Calculated properties

Formula & Symmetry & Case & Functional & Remark & Result \\
\hline
amorphous-phase InGaZnO4 & - & Zn atom (neighbours O at 1.85, 1.86 and 2.04 Å; nearest metal Ga at 2.94 Å; 2.52 Å from the defect) at an O vacancy (charge +2; the missing O was bonded to 2 In, 1 Ga and 1 Zn; nearest metals Zn at 2.5 Å, In at 2.5 Å, Ga at 2.7 Å, In at 2.8 Å and Zn at 3.1 Å) & r2SCAN ΔSCF & not checked against measurements; a learned potential made the glass; without the cell's charged background, about 0.2 eV higher per unit of positive charge & XPS chemical shift ΔEb of the Zn 2p level relative to its mean in the defect-free film 0.57 eV \\
vitreous SrTiO3 & - & reaction Sr-O + H2O → Sr-OH + H-O of one molecule with one Sr-O bond, mean over 3 typical bonds & rev-vdW-DF2 on r2SCAN+rVV10 geometries & the same calculation in r2SCAN+rVV10 missed its lab check on reaction energies; a learned potential made the glass; the search is unsure in glasses with a metal; at some sites the attacked bond doesn't fully break & product-state energy with the free molecule plus empty glass as the zero of energy (negative = more stable) 0.07 eV \\
Pca2_1 Hf0.5Zr0.5O2 (001) slab in vacuum (6 cation layers) & - & polar axis c, Hf and Zr in alternate planes, at -3% biaxial strain, bare, faces named by its polarization as cut & HSE06 on r2SCAN+rVV10 geometries & not checked against measurements; the film left that phase as it relaxed, and what it became depends on the search; the k-mesh can miss a band edge & ionisation potential at the positive polar surface 8.54 eV; VBM depth below the vacuum level of the negative polar face 8.53 eV; Eea (positively polarised face) 3.18 eV; P− surface electron affinity 3.18 eV; calculated VBM–CBM gap (counting any surface states) 5.3 eV \\
Al diffusion along the Σ11 (113)[1-10] symmetric tilt grain boundary in fcc Cu & - & - & r2SCAN & this method missed its lab check & Q along [1-10] (formation + migration) 1.33 eV; Q along [33-2] (formation + migration) 1.81 eV; activation energy difference relative to bulk diffusion, along the easiest direction -0.55 eV; activation energy of the triple product sδD_gb minus that of bulk diffusion (easiest direction) -0.64 eV \\
vitreous Si4O5N2 & - & reaction Si-O + HF → Si-F + H-O of one molecule with one Si-O bond, at one 1.64 Å bond picked for a low transition state, with the attacked Si bonded to 3 O and 1 N, and the leaving O to 2 Si at an angle of 94° to the bond & transition-state theory on r2SCAN+rVV10 & not checked against measurements; a learned potential made the glass; may be several orders of magnitude too high; no tunnelling or back reaction & base-10 logarithm of the unimolecular rate constant in s⁻¹ for reaction of the pre-reactive complex at 25 °C 2.6; base-10 logarithm of the per-bond reaction rate in s⁻¹ under equilibrium with the gas phase (p = 1 bar, T = 25 °C) 2.6 \\
water molecule taken up intact or as two OH groups by an amorphous oxide of indium, gallium and zinc in the atomic ratio 2:1:2 & - & at a site beside a void where it rests at charge 0 as two hydroxyls, with O bonded to In at 2.10 Å, In at 2.12 Å, and O bonded to Zn at 2.06 Å, Zn at 2.16 Å, In at 2.32 Å, Fermi level at the conduction band minimum, against water vapour & r2SCAN & a learned potential made the glass; not checked against measurements, and a related check on crystals missed; without dispersion; one site in one model; includes a lasting rearrangement of the glass & energy of formation for charge state 0 -1.37 eV \\
amorphous In-Ga-Zn oxide (In:Ga:Zn = 2:1:1) & - & O atom (bonded to 3 In and 1 Ga; 3.03 Å from the defect) at an O vacancy (charge 0; the missing O was bonded to 2 In and 1 Ga; nearest metals Ga at 1.6 Å, In at 1.7 Å, In at 2.2 Å, Zn at 3.8 Å and In at 3.9 Å) & LAK on r2SCAN geometries & such values missed their lab check; a learned potential made the glass & ¹⁷O C_Q -3.33 MHz \\
bulk body-centred tetragonal (P42/mnm) AlN & - & - & PBEsol on r2SCAN+rVV10 geometries & not checked against measurements & E_rel (ref. bulk WZ, P63mc) 76.8 meV per cation \\
YF3(010) & - & reaction Y* + 3 F* + H(Me2amd)(g) → Y vacancy + YF2(Me2amd)(g) + HF(g) (Me2amd = N,N'-dimethylacetamidinate) at a top Y atom (originally bonded to 8 F), 1.66 nm² cell & rev-vdW-DF2//r2SCAN+rVV10 & r2SCAN+rVV10 missed its lab check on which materials etch & overall energy of reaction per atom etched 5.61 eV \\
Cr_i (intralayer) in free-standing monolayer 2H-WS2 & - & - & HSE06 & the same atoms are lower as another defect; a hybrid suits the metal reservoir poorly; not checked against measurements & E_f(q = 0), μ_Cr = μ(bcc Cr) 5.36 eV \\
Ga substituting for one Ir atom 4.6 Å beneath the stepped Ir(211) surface & - & - & rev-vdW-DF2 & this method missed its lab check on pure metals & reaction energy of Ga-for-Ir substitution by GaH3 gas, with 3/2 H2(g) and solid Ir as by-products -1.63 eV \\
gas-phase reaction Ru(EtCp)(dmpd) + NH3 → Ru(dmpd)(NH2) + EtCpH & - & dmpd: 2,4-dimethylpentadienyl & PBE0-D3(BJ) & - & transition-state imaginary wavenumber (magnitude) 1005 1/cm; length of the N-H bond being cleaved at the first-order saddle point 1.444 Å; length of the Ru-C bond being cleaved at the first-order saddle point 2.969 Å; forming C-H bond length in the transition state 1.267 Å; forming Ru-N bond length in the transition state 2.055 Å \\
reaction PtCl2(CO)2(g) + SiH3N(CH3)2(g) → Pt(N(CH3)2)Cl(CO)2(g) + SiH3Cl(g) (ligand exchange) & - & - & transition-state theory with Eckart tunneling on PBE0-D3(BJ)//ωB97X-D3(BJ) & not checked against measurements & log10 of the high-pressure-limit rate constant (cm³ molecule⁻¹ s⁻¹) at 100 °C -23.5; log10 of the high-pressure-limit rate constant (cm³ molecule⁻¹ s⁻¹) at 200 °C -22.1; log10 of the high-pressure-limit rate constant (cm³ molecule⁻¹ s⁻¹) at 300 °C -21.1; log10 of the high-pressure-limit rate constant (cm³ molecule⁻¹ s⁻¹) at 400 °C -20.4 \\
clean (110) surface of GaAs & - & reaction Zn (adatom) + Ga (top layer) → Zn (top layer) + Ga (adatom) (an adatom's exchange into the top layer), 1.35 nm² cell & transition-state theory on r2SCAN+rVV10 & not checked against measurements & log10 of the rate constant in s⁻¹ at 400 °C 4.5; log10 of the rate constant in s⁻¹ at 550 °C 6.0; log10 of the rate constant in s⁻¹ at 700 °C 7.1 \\
dissociative attachment process e + SOI2 → I⁻ + SOI in the gas phase & - & - & PBE0-D3(BJ)//ωB97X-D3(BJ) & not checked against measurements & thermochemical threshold at 0 K -1.88 eV \\
amorphous In-Ga-Zn oxide (In:Ga:Zn = 1:3:6) & - & Zn atom (neighbours O at 1.94, 1.98, 2.09, 2.18 and 2.27 Å; nearest metal Ga at 2.94 Å; 7.83 Å from the defect) at an O vacancy holding one H (charge 0; as H on metal; the missing O was bonded to 1 Ga and 3 Zn; nearest metals Ga at 1.8 Å, Zn at 1.9 Å, Zn at 2.2 Å, Zn at 2.7 Å and Zn at 3.3 Å) & r2SCAN & not checked against measurements; a learned potential made the glass; the isotropic part lacks core polarization; this form is never the stable one in HSE06 & ⁶⁷Zn isotropic hyperfine parameter A_iso 8.6 MHz; ⁶⁷Zn hyperfine tensor eigenvalue closest to zero 8.2 MHz; intermediate-magnitude principal value of the ⁶⁷Zn hyperfine tensor 8.3 MHz; principal ⁶⁷Zn hyperfine coupling constant of largest magnitude 9.2 MHz \\
O vacancy near the amorphous ZrO2/amorphous SiO2 interface & - & 5.6 Å into the amorphous ZrO2 from interface 1, at a site bonded to 3 Zr & r2SCAN & one site in one model; the glass itself may hold the carrier; a lower structure may be missing; the same calculation in HSE06 missed its lab check & thermodynamic transition level ε(+2/+1) relative to the valence band maximum of amorphous ZrO2 3.25 eV \\
asymmetric 19° intergranular boundary (5 2 -7 -16)/(1 5 -6 -17) in Ru (hcp) & - & - & r2SCAN & not checked against measurements & interfacial energy of the grain boundary 2.19 J/m^2 \\
H-covered Si(001)-2×1, with its top two layers of Ge & - & reaction H* + H* → H2(g) (recombinative desorption; both atoms leave one Ge atom) with both atoms from the first of two neighbouring top atoms that aren't dimerised (GeH-H and GeH-H), 2.36 nm² cell & HSE06-D3(BJ)//r2SCAN+rVV10 & not checked against measurements & ΔE to the non-interacting products (reaction energy) 0.89 eV; reaction energy with products still adsorbed 1.03 eV \\
cubic boron nitride & F-43m & Cl_N, charge +1, 1 unpaired electron, no free-carrier scattering, 1e20 defects/cm³ & r2SCAN + T-matrix and Boltzmann transport & this method missed its lab check on dopants that give free carriers; the defect's scattering is probably a little low; leaves out scattering by the defect's spin or reorientation & κL at 200 K 798 W m-1 K-1; κL at 400 K 311 W m-1 K-1; κL at 600 K 246 W m-1 K-1 \\
wurtzite ZnO with 4.17% of the anions replaced by Se & - & stress-free, Zn48O46Se2 cell & HSE06 & this method missed its lab check & calculated VBM–CBM gap (counting any defect levels) 2.2 eV \\
initially bare Si(100), with buckled dimers (p(2×2)), after adsorbing 3.4 Br per nm² & - & 1.18 nm² cell & RPBE//r2SCAN+rVV10 & r2SCAN+rVV10 missed its lab check on level shifts & vacuum potential energy step change from the unmodified surface, relative to the deep-slab potential 0.31 eV \\
t-phase ZrO2 (P42/nmc) with 18.8% Sm (cation-site basis) and 4.69% compensating O vacancies (O-site basis) & - & stress-free, one quasi-random Zr26Sm6O61 cell & r2SCAN+rVV10 & the tetragonal cell is distorted, and is tetragonal only on average; nearer to cubic than to tetragonal & density 6.370 g/cm³ \\
amorphous HfO2 with 6.7 OH per nm² & - & reaction [C5H7O2]* + MoCl5 → Cl* + [C5H7O2]MoCl4* at a full inhibitor layer of acetylacetone (enol) (bound by Hacac + OH* → C5H7O2* + H2O; 3.3 per nm²), less one molecule per cell,, 1.19 nm² cell, gas at 10 Pa & transition-state theory on r2SCAN+rVV10 & not checked against measurements; its electronic state is in doubt; one patch of a glass that a learned potential made; the product can fall back, so it assumes a further step that takes 1 s; with estimated vibrations & lg(r_net / s⁻¹) per site, competing pathways excluded, T = 250 °C -11.8; lg(r_net / s⁻¹) per site, competing pathways excluded, T = 400 °C -12.3; lg(r_net / s⁻¹) per site, competing pathways excluded, T = 550 °C -12.6 \\
two-atom system of uncharged Mn and Cs in free space & - & lowest electronic state found, relative to the separate atoms & scalar-relativistic r2SCAN & not checked against measurements & interaction energy at a separation of 2.2 Å 1.926 eV; interaction energy at a separation of 2.4 Å 1.064 eV; interaction energy at a separation of 2.6 Å 0.530 eV; interaction energy at a separation of 2.8 Å 0.197 eV; interaction energy at a separation of 3 Å 0.002 eV; interaction energy at a separation of 3.25 Å -0.105 eV \\
Zn2SnO4 & P4122 & Sb on Sn's site & HSE06 & a further charge may be stable; this method missed its lab check & most positive stable charge state 1 e; lowest thermodynamically stable charge state 0.00 e \\
lutetium and tantalum co-doped tetragonal-phase HfO2 (P42/nmc), at 12.5% and 12.5% of cation sites, respectively & - & stress-free, one quasi-random Hf24Lu4Ta4O64 cell & r2SCAN+rVV10 & not checked against measurements; the tetragonal cell is distorted, and is tetragonal only on average & mean electronic dielectric constant 4.78 \\
gaseous WOCl4(OH2) & - & name: aquatetrachlorooxotungsten & binary-encounter-Bethe (BEB) theory on Hartree-Fock orbitals with an ωB97M-V threshold & not checked against measurements; Hartree-Fock's electronic state may differ from DFT's & kiz (Maxwellian, Te = 2 eV) 2.2e-16 m³/s; kiz (Maxwellian, Te = 3 eV) 2.4e-15 m³/s; kiz (Maxwellian, Te = 5 eV) 1.9e-14 m³/s; kiz (Maxwellian, Te = 10 eV) 1.2e-13 m³/s \\
Mo & Im-3m & interstitial Cl, another low site, Cl next to 6 Mo, 1.58 Å from the nearest ideal Mo site & r2SCAN & - & closest Cl-Mo contact 2.14 Å \\
wurtzite Zn0.67Mg0.33O with Be on 8.33% of the cation sites & - & stress-free, one quasi-random Zn28Mg16Be4O48 cell, lowest unconstrained path found for polarization reversal in 48 formula units & r2SCAN+rVV10 & - & volume per cation site at the transition state 22.81 Å^3; lattice parameter ratio c/a of the transition-state structure 1.578; calculated VBM–CBM gap (at the transition state) 2.2 eV \\
cubic aluminium & Fm-3m & in tension along [100], other stresses relaxed & r2SCAN & - & bond length d of the most stretched Al–Al pair at a tensile strain of 0% 2.820 Å; bond length d of the most stretched Al–Al pair at a tensile strain of 1% 2.830 Å; bond length d of the most stretched Al–Al pair at a tensile strain of 2.5% 2.845 Å; bond length d of the most stretched Al–Al pair at a tensile strain of 5% 2.873 Å; bond length d of the most stretched Al–Al pair at a tensile strain of 7.5% 2.902 Å; bond length d of the most stretched Al–Al pair at a tensile strain of 10% 2.933 Å \\
amorphous ternary oxide containing indium and gallium in a mole ratio of 1 to 1 & - & O atom (bonded to 2 In and 1 Ga; 3.75 Å from the defect) at an O vacancy holding one H (charge -1; as H on metal; the missing O was bonded to 3 In; nearest metals In at 1.7 Å, In at 1.9 Å, In at 2.4 Å, Ga at 3.4 Å and In at 3.4 Å) & r2SCAN & such values missed their lab check; a learned potential made the glass; metals trap two of the electrons, and in HSE06 such forms are almost never as stable as charge +1 & ¹⁷O C_Q 3.42 MHz; electric field gradient asymmetry parameter 0.81 \\